Simulation summary

According to r2SCAN, H in an interstitial position (H_{i}) in CrZr2VN4 in Imma has an interstitial hydrogen binding energy of -1.42 eV, a volume change on inserting one H atom of 3.3 Å³ and a H-induced change in net cell magnetic moment (one atom added) of 0.71 μB.
According to PBEsol, interstitial H in Ba6Mg23 in Fm-3m has an interstitial hydrogen binding energy of 0.81 eV, a volume change on inserting one H atom of -13.7 Å³ and a H-induced change in net cell magnetic moment (one atom added) of -0.87 μB.
According to r2SCAN, H in an interstitial position (H_{i}) in Nb2Ga5Ge in P-4m2 has an interstitial hydrogen binding energy of -1.41 eV, a volume change on inserting one H atom of 5.4 Å³ and a H-induced change in net cell magnetic moment (one atom added) of 0.00 μB.
According to r2SCAN, interstitial H in Ni3CuSi8 in Pm-3m has an interstitial hydrogen binding energy of -1.36 eV, a volume change on inserting one H atom of 1.0 Å³ and a H-induced change in net cell magnetic moment (one atom added) of 0.00 μB.
At the r2SCAN level, H in an interstitial position (H_{i}) in HfVP in Pnma shows an interstitial hydrogen binding energy of -0.21 eV, a volume change on inserting one H atom of 2.4 Å³ and a H-induced change in net cell magnetic moment (one atom added) of 0.00 μB.
At the r2SCAN level, H in an interstitial position (H_{i}) in MgAl3B3O10 in P-1 shows an interstitial hydrogen binding energy of -3.84 eV, a volume change on inserting one H atom of 4.2 Å³ and a H-induced change in net cell magnetic moment (one atom added) of 1 μB.
At the r2SCAN level, H in an interstitial position (H_{i}) in HfTa4C5 in I4/m shows an interstitial hydrogen binding energy of -1.95 eV, a volume change on inserting one H atom of 3.5 Å³ and a H-induced change in net cell magnetic moment (one atom added) of 0.00 μB.
At the r2SCAN+rVV10 level, H in an interstitial position (H_{i}) in CsTe4 in P2_1/c shows an interstitial hydrogen binding energy of -0.95 eV, a volume change on inserting one H atom of 8.0 Å³ and a H-induced change in net cell magnetic moment (one atom added) of 1 μB.
At the r2SCAN level, interstitial H in Hf3ZrN4 in Pm-3m shows an interstitial hydrogen binding energy of -1.44 eV, a volume change on inserting one H atom of 3.2 Å³ and a H-induced change in net cell magnetic moment (one atom added) of 0.00 μB.
According to r2SCAN+rVV10, H in an interstitial position (H_{i}) in LiIrIn2 in Fm-3m has an interstitial hydrogen binding energy of -0.44 eV, a volume change on inserting one H atom of 4.5 Å³ and a H-induced change in net cell magnetic moment (one atom added) of 0.00 μB.
At the r2SCAN level, H in an interstitial position (H_{i}) in ErAs in Fm-3m (remark: 4f moments left out) shows an interstitial hydrogen binding energy of -0.97 eV, a volume change on inserting one H atom of 1.1 Å³ and a H-induced change in net cell magnetic moment (one atom added) of 0.00 μB.
According to r2SCAN, H in an interstitial position (H_{i}) in Pr3Nd2Pt2Bi in I-42m (remark: 4f moments left out) has an interstitial hydrogen binding energy of 1.03 eV, a volume change on inserting one H atom of 2.8 Å³ and a H-induced change in net cell magnetic moment (one atom added) of 0.00 μB.